Simulation summary

Compound; Case; Theory; Remark; Result
Ta2O5 (amorphous, 4.7 surface OH per nm²); "surface O atom (bonded to Ta, and to Si of the adsorbate; accepting an H bond from O; 1.2 Å below the adsorbate-free surface's top heavy atom) beside reacted SiCl4 (split into Cl3Si (on O) and Cl (with no bond to the surface)), adsorption density 0.79 nm⁻²"; r²SCAN ΔSCF on r²SCAN+rVV10 geometries; "its lab check passed, but had no case like this; one small patch, and a learned potential made the glass; the surface is metastable, as it has a lower form; other products may be lower"; "O 1s binding energy (referenced to the vacuum level of the adsorbate-free surface, calibrated to one measured line) 535.67 eV; O 1s CLS relative to the substrate component 0.44 eV; O 1s BE shift from the substrate line (initial-state part only) -0.27 eV; final-state relaxation term in BE(O 1s) − BE(substrate O 1s) 0.71 eV"
bare Cu(110); "O atom (in ClMoO2; bonded to Mo, and to Cu of the surface) of the adsorbed product of the step MoO2Cl2 → MoO2Cl* + Cl*, coverage 0.93 per nm²"; RPBE ΔSCF on r²SCAN+rVV10 geometries; "its lab check passed, but had no case like this; not fully relaxed in its magnetic state; the product may have lower forms"; O 1s binding energy (referenced to the Fermi level, calibrated to one measured line) 530.25 eV
hydroxylated wurtzite ZnO(0001), with 5.6 bridging OH per nm²; "surface O atom (bonded to H and 2 Zn; 0.3 Å above the adsorbate-free surface's top heavy atom) beside intact adsorbed PH3, coverage 0.92 per nm²"; r²SCAN ΔSCF on r²SCAN+rVV10 geometries; "its lab check passed, but had no case like this; the slab has an unscreened polarization field; the slab's own field lowers the top's lines by roughly 0.2 eV against the substrate's; a bond of the surface opens"; "O 1s binding energy (referenced to the vacuum level of the adsorbate-free surface, calibrated to one measured line) 534.47 eV; O 1s CLS relative to the substrate component 1.20 eV; O 1s BE shift from the substrate line (initial-state part only) 0.26 eV"
monoclinic HfO2(-111) hydroxylated to 2.3 bridged and 2.3 terminal OH groups/nm²; "surface O atom (bonded to 2 Hf, and to W of the adsorbate; 0.6 Å below the adsorbate-free surface's top heavy atom) beside intact adsorbed WCl6, adsorption density 0.76 nm⁻²"; r²SCAN ΔSCF on r²SCAN+rVV10 geometries; "its lab check passed, but had no case like this; at best metastable, as a reacted form is lower; a bond of the surface opens"; "O 1s binding energy (referenced to the vacuum level of the adsorbate-free surface, calibrated to one measured line) 536.52 eV; O 1s CLS relative to the substrate component 1.32 eV; O 1s BE shift from the substrate line (initial-state part only) 1.79 eV; final-state relaxation term in BE(O 1s) − BE(substrate O 1s) -0.47 eV"
hydroxylated α-cristobalite SiO2(101) (single silanols, 4.9 OH/nm²); "O atom (in C4H9O2Sb; bonded to C and Sb; accepting an H bond from O; one of 2 alike) of the adsorbed product of the step O-Sb(OEt)2* + H → O-Sb(OEt)(OCHMe)* + H2 (earlier: Sb(OEt)3 binds at O-H and loses OEt as EtOH), adsorption density 0.61 nm⁻²"; PBEsol ΔSCF on r²SCAN+rVV10 geometries; "its lab check passed, but had no case like this; the product may have lower forms; less sure, as electrons probably drifted into a level that the hole pulls down"; "O 1s binding energy (referenced to the vacuum level of the adsorbate-free surface, calibrated to one measured line) 537.31 eV; O 1s CLS relative to the substrate component -0.63 eV"
a-Si2N2O carrying 1.7 NH2, 3.4 OH and 3.4 NH groups per square nanometre; O atom (bonded to Si of the surface) of reacted O2 (split into O (on N) and O (on Si)), adsorption density 0.85 nm⁻²; r²SCAN ΔSCF on r²SCAN+rVV10 geometries; "its lab check passed, but had no case like this; one small patch, and a learned potential made the glass; the surface is metastable, as it has a lower form; other products may be lower; less sure, as electrons probably drifted into a level that the hole pulls down"; "O 1s binding energy (referenced to the vacuum level of the adsorbate-free surface, calibrated to one measured line) 534.58 eV; O 1s CLS relative to the substrate component -1.77 eV; final-state relaxation term in BE(O 1s) − BE(substrate O 1s) -1.53 eV"
clean Ge(100)-p(2×2) surface with asymmetric dimers; "O atom (bonded to C; O-C 1.14 Å; one of 5 alike) of intact adsorbed dicobalt hexacarbonyl tert-butylacetylene, adsorption density 0.78 nm⁻²"; PBEsol ΔSCF on r²SCAN+rVV10 geometries; "its lab check passed, but had no case like this; partly dissociated, with a bond stretched by over 18%; less sure, as electrons probably drifted into a level that the hole pulls down"; O 1s binding energy (referenced to the vacuum level of the adsorbate-free surface, calibrated to one measured line) 538.20 eV
hydroxyl-covered β-Ga2O3(010) slab with 5.8 terminal and 5.8 bridging OH per nm² of surface; "O atom (in C4H10GaO3; bonded to H and O; donating an H bond to O) of the adsorbed product of the step O-GaEt2* + O3 → O-GaEt(CH2CH2-OOOH)* (earlier: GaEt3 binds at O-H and loses Et as C2H6), adsorption density 0.73 nm⁻²"; HSE06 ΔSCF on r²SCAN+rVV10 geometries; "its lab check passed, but had no case like this; the product may have lower forms; less sure, as electrons probably drifted into a level that the hole pulls down"; "O 1s binding energy (referenced to the vacuum level of the adsorbate-free surface, calibrated to one measured line) 538.55 eV; O 1s CLS relative to the substrate component 2.79 eV"
monoclinic HfO2(001) between TaN(001) electrodes; "O atom (bonded to 2 Hf at 2.00 to 2.20 Å and 1 Ta at 2.02 Å; 3.7 Å from the defect's centre; 1.8 Å into the monoclinic HfO2(001) from the electrode's outer plane) at Al on Hf's site (3.2 Å into the monoclinic HfO2(001) from the electrode's outer plane) in a stack"; r²SCAN ΔSCF; "atoms' shifts narrowly missed their lab check; one small model of the interface; the stack has a lower, rebuilt form; includes a wider rearrangement of the stack; atoms move off their sites; the oxide's binding energies are probably too high"; O 1s BE (vs. EF, calibrated to one measured line) 531.00 eV
bare m-ZrO2(-111) surface; "surface O atom (bonded to 2 Zr, and to Ti of the adsorbate; 0.1 Å above the adsorbate-free surface's top heavy atom) beside intact adsorbed Ti(NMe2)4, adsorption density 0.75 nm⁻²"; r²SCAN ΔSCF on r²SCAN+rVV10 geometries; its lab check passed, but had no case like this; "O 1s binding energy (referenced to the vacuum level of the adsorbate-free surface, calibrated to one measured line) 534.49 eV; O 1s CLS relative to the substrate component -0.66 eV; O 1s BE shift from the substrate line (initial-state part only) -0.57 eV; final-state relaxation term in BE(O 1s) − BE(substrate O 1s) -0.09 eV"
bare InP(110) surface; "O atom (bonded to P of the surface; accepting an H bond from O) of reacted H2O2 (split into O (on P) and H2O (on In)), adsorption density 0.68 nm⁻²"; PBEsol ΔSCF on r²SCAN+rVV10 geometries; "its lab check passed, but had no case like this; other products may be lower"; O 1s binding energy (referenced to the vacuum level of the adsorbate-free surface, calibrated to one measured line) 534.83 eV
p(2×1)-O/Mo(110) (0.5 ML, threefold hollow); "O atom (in C3H7O; bonded to C, and to 3 Mo of the surface) of reacted Ti(OiPr)4 (split into C9H21O3Ti (on Mo and O) and C3H7O (on Mo)), adsorption density 0.55 nm⁻²"; RPBE ΔSCF on r²SCAN+rVV10 geometries; "its lab check passed, but had no case like this; other products may be lower"; O 1s binding energy (referenced to the Fermi level, calibrated to one measured line) 531.83 eV